VNbB₂ (space group I4₁md, No. 109); RPA@r2SCAN; excess enthalpy over a mechanical mixture of I41/amd VB and I41/amd NbB: 45.53 meV/atom